{"formula": "monoclinic GaAlBSb₃", "sg": "Cm", "xc": "DFT-HSE06", "mean first-shell distance ⟨R⟩ for the Sb site [angstrom]": 2.445}
{"formula": "monoclinic Ba₃Bi₂Sb₄", "sg": "C2/c", "xc": "DFT-PBEsol", "mean first-shell distance ⟨R⟩ for the Sb site [angstrom]": 3.010}